First-principles data

Crystal & Case & Functional & Remark & Result \\
\hline
monolayer α-In$_{2}$Se$_{3}$-type Al$_{2}$Se$_{2}$Te whose planes run Se, Al, Se, Al, Te from the bottom & reference: polar form with bottom tetrahedral metal, AbCaB configuration with both cations octahedral and the middle anion centred, at its own equilibrium lattice constant & LDA & not checked against measurements; the gap closes away from the polar form, so it's sensitive to the k-mesh & energy relative to the polar form 136.38 meV per 5-atom cell \\
α-In$_{2}$Se$_{3}$-type GaInSeTe$_{2}$ monolayer, atomic planes Te/Ga/Se/In/Te from bottom to top & vs. polar structure (tetrahedral metal below), AbCaB phase with octahedral metals and centred middle anion, lattice fixed to that of the polar structure & LDA & not checked against measurements; the gap closes away from the polar form, so it's sensitive to the k-mesh & energy relative to the polar form 588.15 meV per 5-atom cell \\
α-In$_{2}$Se$_{3}$-type AlInSSe$_{2}$ monolayer, atomic planes Se/Al/S/In/Se from bottom to top & vs. polar structure (tetrahedral metal below), AbCaB phase with octahedral metals and centred middle anion, lattice fixed to that of the polar structure & r2SCAN & not checked against measurements & energy relative to the polar form 621.70 meV per 5-atom cell \\
α-In$_{2}$Se$_{3}$-like monolayer Ga$_{2}$Te$_{3}$ & in a form with one fourfold metal, as in the polar form, but sheared, on its own relaxed lattice & r2SCAN & not checked against measurements; the gap closes away from the polar form, so it's sensitive to the k-mesh; the polar form is unstable & energy relative to the polar form -5.16 meV per 5-atom cell \\
α-In$_{2}$Se$_{3}$-type AlGaSSe$_{2}$ monolayer, atomic planes Se/Al/S/Ga/Se from bottom to top & the polar form is the one with its fourfold metal below, lowest form kept from a search in a 3×1 cell, on the polar form's lattice, space group P3m1 & r2SCAN+rVV10 & not checked against measurements; the polar form has no barrier to reversal; only roughly relaxed, and may have returned to the polar or another known form & energy relative to the polar form -304.00 meV per 5-atom cell; magnitude of the electrostatic potential step across it 1.96 V; thickness between its outer atomic planes 6.02 Å \\
monolayer of Al$_{2}$SSe$_{2}$ adopting the α-In$_{2}$Se$_{3}$ structure, layer sequence Se–Al–S–Al–Se from top to bottom & AbCaB form, metals in octahedral sites and middle anion centred, fixed polar-phase cell & PBEsol & not checked against measurements & energy relative to the polar form 283.53 meV per 5-atom cell \\
α-In$_{2}$Se$_{3}$-like monolayer Ga$_{2}$O$_{3}$ & in a form that is polar, but stacked as AbBaC, on the polar form's lattice & PBEsol & not checked against measurements & energy relative to the polar form 3.61 meV per 5-atom cell \\
monolayer of In$_{2}$S$_{2}$Se adopting the α-In$_{2}$Se$_{3}$ structure, layer sequence S–In–Se–In–S from top to bottom & in a form with sixfold metals and the middle anion off-centre, on its own relaxed lattice & r2SCAN & not checked against measurements & energy relative to the polar form -46.99 meV per 5-atom cell \\